{"formula": "silver aluminum selenide (101) [I-42d] grown on ruthenium diselenide (100) [Pa-3]", "xc": "r²SCAN+rVV10", "work of separation [J/m²]": 0.59, "shortest distance across [Å]": 2.58, "interface dipole [eV]": 0.12}